Formula & Symmetry & System & Method & V/N [A^3/atom] \\
\hline
CoBC & P$\bar{6}$m2 & at 3 GPa & DFT-PBEsol & 7 \\